{"compound": "Ti", "space_group": "P63/mmc", "system": "free-standing 0.23 nm thick (0001) film, 1 atomic layer", "method": "r²SCAN", "remark": "magnetic here, unlike the bulk, perhaps spuriously", "maximum atomic magnetic moment [μB]": 1.49, "summed site magnetic moments Σm_i per 1-atom cell [μB]": 1.49}